compound; symmetry; case; method; bandwidth of the frontier d states [eV]; t_max (frontier d bands) [eV]; effective lattice dimensionality set by the strong intersite hopping amplitudes; spread of the on-site energies of the frontier d orbitals [eV]
RbCuAlF6; P4mm; bands: r2scan; r²SCAN; 2.01; 0.233; 2; 0.65
Cu(NO3)2; C2/c; -; GGA-PBEsol; 1.29; 0.153; 2; 0.00
KPdF4; C2/c; bands: r2scan; r²SCAN; 2.31; 0.340; 2; 1.21
CuSO4; P-1; -; GGA-PBEsol; 0.93; 0.075; 2; 0.00
beta-K2AgF4; -; -; GGA-PBEsol; 0.49; 0.080; 1; 0.00
Li2CuO2; C2/m; -; GGA-PBEsol; 1.13; 0.118; 1; 0.00
CuSiO3; C2/c; -; GGA-PBEsol; 1.37; 0.142; 2; 0.00
CsVOF3; P4bm; -; GGA-PBEsol; 0.80; 0.102; 2; 0.00
TcO3·H2O; Cm; bands: r2scan; r²SCAN; 4.27; 0.469; 2; 0.16
KVOF3; Cm; -; GGA-PBEsol; 0.75; 0.096; 2; 0.00
Cu(OH)F; P21; -; GGA-PBEsol; 1.42; 0.143; 2; 0.00